Computed values

Formula	Symmetry	Theory	Result
BaCd3O4	Cmmm	PBEsol+SOC	N(E) within ~0.4 eV of EF 0.136 states/eV per atom
CdHg2Zn2Se5	R3m	HISS+SOC	calculated Eg 1.04 eV